Computed values

Compound; Case; Functional; Remark; Initial-state chemical shift of the N 1s binding energy with respect to the defect-free host, averaged over 3 atoms located 2.0 Å from the center of the defect [eV]; Initial-state chemical shift of the N 1s binding energy with respect to the defect-free host, averaged over 2 atoms located 3.3 Å from the center of the defect [eV]; Initial-state N 1s core-level binding energy shift relative to the pristine crystal for an atom 5.3 Å from the defect center [eV]
AlN (aluminum nitride); B-vacancy pair (B_Al–Va_N), in the q = +3 charge state; r²SCAN; such values missed their lab check; 2.17; 1.73; 1.80